Calculated properties

Li3Tl2Br5 (space group C2/m, #12) | HSEsol | hole mass (harmonic mean over directions): 0.599 m_e